{"compound": "amorphous SiO2 surface with 4.1 fluorine atoms per square nanometer", "system": "etch step (*O)2SiF2 + HCl(g) → (*O)SiClF2 + *OH (HCl breaking the Si-O back bond), 1.45 nm² slab cell, reaction at the Si with starting bonds of 1.56 and 1.58 Å to F and 1.60 and 1.61 Å to O, of which the 1.61 Å one is cleaved", "method": "transition-state theory on HSE06-D3(BJ)//r2SCAN+rVV10", "remark": "r2SCAN+rVV10 missed its lab check on barriers; one patch of a glass that a learned potential made; one site of one small amorphous model; the surface is metastable, as it has a lower form", "log₁₀ of the barrier-crossing rate (s⁻¹ per free site) from the gas phase at 25 °C and 1 Torr": -18.7, "log₁₀ of the barrier-crossing rate (s⁻¹ per free site) from the gas phase at 250 °C and 1 Torr": -9.7, "log₁₀ of the barrier-crossing rate (s⁻¹ per free site) from the gas phase at 600 °C and 1 Torr": -4.9, "common logarithm of the rate coefficient in s⁻¹ for crossing the barrier from the adsorbed state at 25 °C": -14.5, "common logarithm of the rate coefficient in s⁻¹ for crossing the barrier from the adsorbed state at 250 °C": -3.6, "common logarithm of the rate coefficient in s⁻¹ for crossing the barrier from the adsorbed state at 600 °C": 2.1}
{"compound": "splitting of BHOC(CH3)(CHC(CH3)(O))* on Mo(111) into co-product adsorbates acetylacetonate (acac*) and BH*", "system": "acac: acetylacetonate", "method": "optB88-vdW//rev-vdW-DF2", "remark": "the same calculation in rev-vdW-DF2 missed its lab check; the barrier may be too low, as DFT didn't follow the whole path", "activation energy (Ea) relative to the adsorbed reactant state [eV]": 0.67}
{"compound": "the 180° domain wall on (21-30) in wurtzite CdS", "system": "an IDB* with a kink every 2½ cells, whose step moves those kinks, at -3% biaxial strain across the polar axis", "method": "DFT (PBEsol)", "remark": "not checked against measurements", "σDW [mJ/m²]": 145.4, "domain-wall motion barrier per unit wall area [mJ/m²]": 90.7, "ΔP across the domain wall [μC cm⁻²]": 119.2}
{"compound": "gas-phase reaction Ga(OH)2 → Ga(OH) + OH", "method": "CCSD(T)//PBE0-D3(BJ)", "remark": "not checked against measurements", "bond dissociation enthalpy at 298 K [kJ mol⁻¹]": 203.5}
{"compound": "the gas-phase reaction SiMe2(OMe)2 → SiMe2(OMe) + OMe", "method": "a collision-limit estimate on ωB97M-V//PBE0-D3(BJ)", "remark": "not checked against measurements", "log10 of the upper limit to the high-pressure-limit rate constant (s⁻¹) at 200 °C": -36.3, "log10 of the upper limit to the high-pressure-limit rate constant (s⁻¹) at 300 °C": -26.6, "log10 of the upper limit to the high-pressure-limit rate constant (s⁻¹) at 400 °C": -19.7}
{"compound": "a shorted capacitor of polar (Pca21) HfO2 (111) between Cu(111) electrodes", "system": "6 cation planes thick, fcc Cu strained to fit the film, abrupt single-domain model, polarization counted from cubic fluorite", "method": "r2SCAN+rVV10", "remark": "this method missed its lab check; the electrode is strained by up to 6.2%; an electrode reconstructed; includes any change in the interface's bonding", "electron barrier change ΔΦn upon polarization switching (away from the electrode minus toward it) [eV]": 0.15, "ΔφBn on switching P from pointing toward the electrode to pointing away from it, scaled to the thick-film limit [eV]": 0.17, "effective interfacial screening length [Å]": 0.023}
{"compound": "bare Ru(0001)", "system": "reaction [C4H9O3P]H* + HfCp(NMe2)3 → [C4H9O3P]Hf(C5H5)(NMe2)2* + HNMe2 (HfCp(NMe2)3 = (cyclopentadienyl)tris(dimethylamido)hafnium) at a full inhibitor layer of butylphosphonic acid (bound by BuPO3H2 → PC4H10O3* + ½ H2; 5.7 per nm²), less one molecule per cell,, 1.57 nm² cell, gas at 10 Pa", "method": "transition-state theory on optB88-vdW//r2SCAN+rVV10", "remark": "not checked against measurements; a spectator ligand has slipped on or left its metal; an unconfirmed saddle; the reference layer relaxed to a lower form; with estimated vibrations", "log10(k_rev/s⁻¹) at 250 °C": 12.0}
{"compound": "H-covered Si(001)-2×1, with its top two layers of Ge", "system": "reaction H* + H* → H2(g) (recombinative desorption) at neighbouring atoms of two dimers in one row (Ge-H and Ge-H), 2.36 nm² cell", "method": "transition-state theory on RPBE//r2SCAN+rVV10", "remark": "r2SCAN+rVV10 missed its lab check on barriers", "lg(k/s⁻¹) at 400 °C": 4.4, "lg(k/s⁻¹) at 600 °C": 6.7, "lg(k/s⁻¹) at 800 °C": 8.2, "lg(k/s⁻¹) at 1000 °C": 9.2}
{"compound": "amorphous InGaZnO4 cooled from the melt at 3 K/ps", "system": "O atom (neighbours Ga at 1.88 Å (which has 5 O), Zn at 1.97 Å (4 O), Zn at 2.12 Å (4 O), Zn at 2.13 Å (4 O)), melt-quench model no. 1, without defects, 1 eV smearing, energy calibration from the experimental ZnO peak position", "method": "r2SCAN with half a core hole", "remark": "such values missed their lab check; a learned potential made the glass", "rising-edge energy at 0.25 Mb in the O K-edge absorption spectrum [eV]": 532.52, "absorption-weighted mean photon energy ⟨E⟩ at the O K edge from 528 to 548 eV [eV]": 538.78, "E_peak (O K-edge XAS, peak 1 of 3) [eV]": 534.5, "energy of the 2nd of 3 peaks in the O K-edge XANES [eV]": 537.6, "energy of the 3rd of 3 peaks in the O K-edge XAS spectrum [eV]": 540.2}
{"compound": "amorphous In2O3", "system": "In atom (bonded to 6 O; to 5 O without the defect; 2.58 Å from the defect) at interstitial H (charge +1; as a hydroxyl; nearest metals In at 2.5 Å, In at 2.6 Å, In at 2.7 Å, In at 2.7 Å and In at 2.7 Å)", "method": "HSE06 on r2SCAN geometries", "remark": "such values missed their lab check, which had only other elements; a learned potential made the glass", "C_Q (e²qQ/h) of ¹¹⁵In [MHz]": 118}
{"compound": "near-interface C dangling bond with three Si back-bonds at SiO2 on both polar faces of 4H-SiC, in model 4", "system": "0.8 Å into the 4H-SiC from interface 2, the C face, (000-1), of 4H-SiC against SiO2, total charge 0, reaction: C• + H2 → C-H + H", "method": "RPBE", "remark": "one path at one site in one model; the same calculation in HSE06 missed its lab check", "relative energy of the initial state (zero: separated neutral dangling bond and H2 gas molecule) [eV]": 1.03, "transition-state energy relative to the isolated neutral dangling bond and gas-phase H2 [eV]": 1.12, "ΔE of reaction, isolated reactants to isolated products [eV]": 0.45}
{"compound": "WSi2", "space_group": "I4/mmm", "system": "Cu on W's site", "method": "DFT (r2SCAN)", "Cu Bader charge [e]": 0.07, "local magnetic moment on Cu [μB]": 0.0, "relaxation volume [Å^3]": 0.5, "shortest copper-silicon distance [Å]": 2.60, "shortest copper-tungsten distance [Å]": 3.20}